Calculated properties

Compound, Space group, Case, Functional, Remark, Result
InGaB2P4, #38, "point defect Hf_In, 1-in-4 replacement", HSE06, doubtful: it includes the strain energy of another functional's geometry, substitution energy -0.2 eV
CsVN2, #227, "point defect Ta_V, 1-in-8 replacement", MS-B86bl, doubtful: it includes the strain energy of another functional's geometry, substitution energy -0.5 eV
Y7FeI12, #148, "point defect Zr_Y (6-fold site), 1-in-14 replacement", r2SCAN, doubtful, net spin moment of the cell 1 μB; largest spin moment on one atom 1.305 μB
Nb6RuAu, #200, "point defect Ag_Au, 1-in-4 replacement", r2SCAN+SOC, -, substitution energy 1.5 eV
Ru4Al23Pb, #8, -, mBEEF, -, density of states within about 0.4 eV of the Fermi level 0.291 states/eV per atom
Na2In2GeSe6, #9, "point defect Vac_Se^{0} (site 2 of 6), 44-atom supercell, referenced to the pure elements", PBEsol, -, defect formation energy 1.1 eV
Pt2Ag3, #139, -, EAM (force field), -, shear modulus (Hill average) 47.39 GPa; Young's modulus (Hill average) 128.6 GPa; elastic constant C11 273.6 GPa; elastic constant C12 103.4 GPa; elastic constant C13 125.4 GPa; elastic constant C33 150.5 GPa
In3AlN3P, #156, -, HSE06, -, theoretical band gap 0.0 eV
K3P, #194, -, PBEsol, -, highest zone-centre vibration of the computed cell 171.2 cm⁻¹
RbKCd2As2, #164, "(11-20) face, 6.8 Å slab", HISS, -, theoretical band gap 1.2 eV
V2Al3, #83, "point defect Ge_Al (next to 6 Al and 6 V), 1-in-18 replacement", mBEEF, -, density of states within about 0.4 eV of the Fermi level 0.648 states/eV per atom
HfNb2VC4, #139, "(100) face, 11.1 Å slab", HSE06, -, density of states within about 0.2 eV of the Fermi level 0.319 states/eV per atom
ZnTe, -, "point defect W_Zn, 1-in-16 replacement", r2SCAN+rVV10, doubtful: it includes the strain energy of another functional's geometry, substitution energy 4.9 eV
LaCu2P2, #139, "(100) face, 11.6 Å slab", r2SCAN, -, work function 3.9 eV
MgAl2O4, #141, "point defect Mn_Mg, 1-in-4 replacement", rSCAN, -, net spin moment of the cell 5 μB; largest spin moment on one atom 4.446 μB
Mo3Re2S7Te3, #8, -, LDA, -, density of states within about 0.4 eV of the Fermi level 0.208 states/eV per atom